the reaction HCOOH* → HCOO* + H* on Rh(111) precovered with 3.0 PF3 per nm² (1.01 nm² cell) was studied in r²SCAN+rVV10//rev-vdW-DF2 (remark: the same calculation in rev-vdW-DF2 missed its lab check on clean surfaces' barriers; the slab's lower magnetic state isn't used), where its activation barrier from the adsorbed reactant equals 0.44 eV and its reverse activation barrier from the separately adsorbed products equals 1.19 eV.
the reaction Ir(cod)(Cp)* → Ir(Cp)* + cod* on Ir(100) (cod: 1,5-cyclooctadiene) was studied in RPBE//rev-vdW-DF2 (remark: only an estimate, as no saddle converged), where its activation barrier from the adsorbed reactant equals 3.77 eV and its energy of the transition state relative to the gas-phase reactant equals 3.70 eV.
Within optB88-vdW//rev-vdW-DF2, the reaction Mo(CH2CHCH2)Cp(CO)2* → MoCp(CO)2* + CH2CHCH2* on Mo(321) precovered with 6.6 CO per nm² (cell cross-section 1.67 nm^2) (remark: the same calculation in rev-vdW-DF2 missed its lab check on clean surfaces' barriers; an adsorbate's ring lies on the surface, and has nearly left its metal; the barrier may be far too high, as the path may not begin at the reactant's lowest pose; the saddle is mainly another motion than the bond's breaking) is found to have an activation barrier from the adsorbed reactant of 0.61 eV.
dissociation of adsorbed AlCl3 into AlCl2* and Cl* on Al-terminated RuAl(100) bearing 1.9 PF3 per nm² (cell cross-section 1.07 nm^2) was studied in optB88-vdW//rev-vdW-DF2 (remark: the same calculation in rev-vdW-DF2 missed its lab check on clean surfaces' barriers), where its activation barrier from the adsorbed reactant equals 0.49 eV and its energy of the transition state relative to the gas-phase reactant equals -2.07 eV.
Within rev-vdW-DF2, the reaction Ru(dmpd)2* → Ru(dmpd)* + dmpd* on Ru(0001) precovered with 5.0 O per nm² (1.59 nm² cell, dmpd: 2,4-dimethylpentadienyl) (remark: this method missed its lab check on clean surfaces' barriers; DFT didn't follow the whole path) is found to have an activation barrier from the adsorbed reactant of 0.60 eV.